DFT results

Crystal  Case  Method  Remark  Result
α-BeO  H interstitial, net spin moment: 0 μB for charge +1, 1 μB for charge 0, metastable defect configuration for charge +1  hybrid DFT (HSE06)  one charge is never the lowest (negative U); one vibration describes it poorly; such values missed their lab check  Huang–Rhys factor on the q = +1 potential energy surface, starting from the q = 0 structure 20; ħω_eff, charge state q = +1, along the +1/0 configuration coordinate 209 meV; ħω_eff, charge state q = 0, along the +1/0 configuration coordinate 107 meV; 0 K emission peak width (FWHM) for capture of a VBM hole by the 0 charge state 0.78 eV
NH$_{4}$⁺-assisted Ge–Si cleavage by aqueous HF$_{2}$⁻ in the Ge(SiH$_{3}$)$_{2}$(OH)-SiH$_{3}$ model of SiGe  explicit solvation by 3 extra waters, 1 molar etchant in preassociated form, direct channel, not via an adduct  ωB97M-V/SMD//B3LYP-D4  this method missed its lab check  reactant complex (RC) electronic energy relative to infinitely separated reactants -32.3 kJ mol⁻¹; electronic energy of the intermediate (bond cleaved, new group on the center) relative to the separated reactants 98.2 kJ mol⁻¹; relative electronic energy of TS2 (2 H transfers, separated reactants as zero) 107.5 kJ mol⁻¹; ΔE$_{elec}$ of the product complex vs. separated reactants -66.8 kJ mol⁻¹
Si$_{2}$H$_{6}$* → SiH$_{3}$SiH$_{2}$* + H* on I-precovered, Si-terminated TaSi$_{2}$(10$\bar{1}$2) (6.5 I/nm²)  lateral cell area: 1.53 nm²  harmonic transition-state theory on optB88-vdW//rev-vdW-DF2  the same calculation in rev-vdW-DF2 missed its lab check on clean surfaces' barriers; the surface itself rearranges; an adsorbed state may be short-lived; the layer rearranges into a higher form than its reference, and a lower one may exist; the search may have missed a lower arrangement of the layer  log10 of the forward rate coefficient in s⁻¹ at 200 °C -3.6; log10 of the forward rate coefficient in s⁻¹ at 300 °C -1.2; log10 of the forward rate coefficient in s⁻¹ at 400 °C 0.5; log₁₀(k_−1/s⁻¹), reverse step, per site with θ = 1 for each reacting adsorbate, T = 300 °C 9.4
orthorhombic YF$_{3}$  C dopant on an Y site  hybrid DFT (HSE06)  this method missed its lab check  highest stable charge state 1 e; minimum stable charge state -5 e